DFT results

1. bare Cu(111) versus methylated amorphous SiO₂ (a model of SiOCH), with 2.8 Si-CH₃ and 1.4 OH per nm², initial uptake of RuO4 after the inhibitor diethyl sulfide (100 Pa; a layer with a one-molecule gap in each cell wherever it stays), P_prec = 10 Pa: transition-state theory on optB88-vdW//r2SCAN+rVV10 (no better than guessing on published processes) (remark: r2SCAN+rVV10 missed its lab check on sticking probabilities; first steps on ideal surfaces, not a film's selectivity; one patch of a glass that a learned potential made; the slab may have a lower form; this approach missed its lab check on selectivity; uptake on Cu(111) is rough; uptake on SiOCH may be too low) log10 uptake rate on Cu(111) minus log10 uptake rate on SiOCH at 150 °C 12.0, log10 uptake rate on Cu(111) minus log10 uptake rate on SiOCH at 250 °C 10.5, log10 uptake rate on Cu(111) minus log10 uptake rate on SiOCH at 350 °C 9.5